Computed values

When La replacing Mo in rhombohedral molybdenum disulphide is calculated with r²SCAN+rVV10 with HSE06 band edges (remark: the carriers may be the host's own; less sure for a partly filled d or f shell; this method missed its lab check), the transition level above valence band (-1/-2) is 0.77 eV and the transition level below conduction band (-1/-2) is 0.66 eV.

When interstitial Co in 4H-SiC (P63mc) (net spin 2 μB at charge +1 and 1 μB at charge 0, in a metastable form at charge 0) is calculated with r2SCAN (remark: one charge is never the lowest (negative U); this method missed its lab check), the transition level above valence band (+1/0) is 1.70 eV and the transition level below conduction band (+1/0) is 0.91 eV.